DFT results

Calculations on orthorhombic La3InO6 (space group Cmc21) with r2SCAN (on a learned potential's structures, which DFT didn't relax again where its forces were small, with any size correction from that potential's own relaxations) (remark: here with no correction for the supercell's size) yield a migration energy E_m of H_i along the easiest route of 0.367 eV.
Calculations on cubic Nd3Fe3Sc2O12 (space group Ia-3d) with r2SCAN+U (on a learned potential's structures, which DFT didn't relax again where its forces were small, with any size correction from that potential's own relaxations) yield a migration energy E_m of H_i along the easiest route of 0.588 eV.